Computed values

Crystal & Symmetry & Case & Functional & Remark & Result \\
\hline
Nb4SnC2S & P-6m2 & (11-20) surface, 6.5 Å film & r2SCAN+SOC & - & theoretical VBM–CBM gap 0.00 eV \\
Y6Si2AsTe3 & P-1 & neutral Te vacancy (site 2 of 2), 36-atom cell & HSE06 & - & density of states N(E) averaged over approximately E$_{F}$ ± 0.4 eV 0.247 states/eV per atom \\
CsUTiTe$_{5}$ & Pmma & neutral $\mathrm{H_{i}}$ defect, 32-atom cell & PBEsol & - & density of states N(E) averaged over approximately E$_{F}$ ± 0.4 eV 0.918 states/eV per atom; spin polarization P close to the Fermi level 65.32 %; net μ$_{spin}$ per cell 8.084 μ_B; maximum site-projected spin moment 1.846 μ_B \\
Ga$_{5}$P$_{2}$As$_{2}$Sb & C2 & - & MACE-MPA-0+D3(BJ) (machine-learned potential) & - & arithmetic mean of the Voigt and Reuss shear moduli 39.04 GPa; E$_{VRH}$ 99.90 GPa; VRH Poisson's ratio 0.279; empirical Vickers hardness estimate 5.895 GPa; isotropic aggregate V$_{P}$ 5.055 km/s; transverse sound velocity v$_{t}$ of the polycrystalline aggregate 2.797 km/s \\
Cs2PoI6 & Fm-3m & (111) surface, 20.3 Å film & HSE06 & - & theoretical VBM–CBM gap 2.57 eV \\
NbNiSi$_{2}$ & P4/nmm & (100) facet, 5.3 Å film & HSE06 & - & theoretical VBM–CBM gap 0.00 eV \\
PtPd$_{2}$Au & C2/m & - & EAM (force field) & without LO-TO splitting & highest optical phonon frequency at Γ 181 cm-1 \\
ZrCoGe & Pnma & - & r2SCAN & - & density of states N(E) averaged over approximately E$_{F}$ ± 0.4 eV 0.667 states/eV per atom \\
GaAl$_{3}$B$_{2}$P$_{6}$ & C2 & $\mathrm{Ge_{P}}$ defect (next to 2 Al and 2 B), 1 in 18 & r2SCAN & - & ΔE$_{sub}$ 1.79 eV \\
Ba5Bi2O2 & C2/m & (010) surface, 8.3 Å film & r2SCAN+D3(BJ)-ATM & - & surface formation energy 0.56 J/m2 \\
Sc2SbSe & P-6m2 & - & PET-OMat-S (machine-learned potential) & - & atomic volume 23.6 Å³ per atom \\
delta-Pd$_{2}$Al$_{3}$ & P$\bar{3}$m1 & (10$\bar{1}$0) facet, 10.9 Å film & PBEsol & - & density of states N(E) averaged over approximately E$_{F}$ ± 0.2 eV 0.385 states/eV per atom \\
Sr$_{2}$AgPdNi$_{7}$Au & P$\bar{6}$m2 & - & r2SCAN & - & magnetization M 0.32 Bohr magnetons per atom \\
Hf$_{2}$TiSnS$_{8}$ & P2/m & - & r2SCAN+D3(BJ) & - & atomic volume 21.8 Å³ per atom \\
Y$_{3}$PtAu$_{2}$In$_{3}$ & P31m & neutral $\mathrm{Y_{In}}$ defect, 27-atom cell, from the pure elements & LDA & doubtful: it includes the strain energy of another functional's geometry & energy of formation 0.17 eV \\
MgHgZnSe$_{3}$ & P3m1 & $\mathrm{Tl_{Hg}}$ defect, 1 in 4 & PBEsol+D3(BJ) & doubtful: the moment doesn't fit the electron count, so bands are partly filled on this k-mesh & net μ$_{spin}$ per cell 0.554 μ_B; maximum site-projected spin moment 0.098 μ_B \\